DFT results

## Sc₅ZrPd₄ [P4/mmm, tetragonal]
r²SCAN results
CIELAB lightness L*: 77
colour parameter a*: 3
CIELAB b* (+ yellow, − blue): 16
CIE 1976 a,b chroma: 16

## NiGeTe [P2₁/c, monoclinic]
r²SCAN results
CIELAB lightness L*: 82
colour parameter a*: -2
CIELAB b* (+ yellow, − blue): 1
CIE 1976 a,b chroma: 2

## MgCuAgAu [P4/nmm]
r²SCAN results
CIELAB lightness L*: 92
colour parameter a*: -4
CIELAB b* (+ yellow, − blue): 28
CIE 1976 a,b chroma: 28

## La₂AlSi₃ [Imm2, orthorhombic]
r²SCAN results
CIELAB lightness L*: 76
colour parameter a*: 2
CIELAB b* (+ yellow, − blue): 5
CIE 1976 a,b chroma: 5

## Mg₄AuIn₂ [I4/mmm, tetragonal]
r²SCAN results
CIELAB lightness L*: 90
colour parameter a*: 2
CIELAB b* (+ yellow, − blue): 2
CIE 1976 a,b chroma: 3

## Ca₆Pt₂Au [Immm, orthorhombic]
r²SCAN results
CIELAB lightness L*: 89
colour parameter a*: -9
CIELAB b* (+ yellow, − blue): 6
CIE 1976 a,b chroma: 11

## LaCuON [P4/nmm]
r²SCAN results
CIELAB lightness L*: 53
colour parameter a*: 0.00
CIELAB b* (+ yellow, − blue): -7
CIE 1976 a,b chroma: 7

## Sr₃Au₂In [P4/mmm, tetragonal]
r²SCAN results
CIELAB lightness L*: 77
colour parameter a*: 4
CIELAB b* (+ yellow, − blue): 16
CIE 1976 a,b chroma: 16